First-principles data

optB88-vdW//rev-vdW-DF2 run on ZrBr4* + SiI3* → ZrBr3* + SiBrI3* over Si-terminated ZrSi2(021), with the axes ordered c < a < b (remark: the same calculation in rev-vdW-DF2 missed its lab check; only an estimate, as no saddle converged; the top lies below the separated reactants or products) finished: activation barrier from the separately adsorbed reactants = 0.26 eV
rev-vdW-DF2 run on Langmuir–Hinshelwood step Al(CH3CH(CH2)CH3)3* + NiCl2* → Al(CH3CH(CH2)CH3)3Cl* + NiCl* on the Al-terminated Ni2Al3(10-11) slab (remark: this method missed its lab check; the barrier may be far too high, as the path may not begin at the reactant's lowest pose; only an estimate, as no saddle converged) finished: activation barrier from the separately adsorbed reactants = 0.53 eV